TaNb2CN2 in #156, Bi dopant on a Nb site (next to 6 N), 1 in 8; GGA-PBEsol; substitution energy E_sub 6.83 eV
InGaN2 in #156, P dopant on a N site (site 3 of 6), 1 in 18; GGA-PBEsol; substitution energy E_sub 0.95 eV